Computed values

With DFT-PBE, we obtain for monoclinic Al3Co2Ga3Pt2 (Pm) a mean distance from Co to its 11 nearest neighbours of 2.621 Å.